Q: What does r2SCAN+SOC give for a neutral missing Zn atom (site 2 of 3) in tetragonal Ba2Au3Zn4Al in P-4m2 (40-atom cell, from the pure elements)?
A: The defect formation energy is 0.69 eV.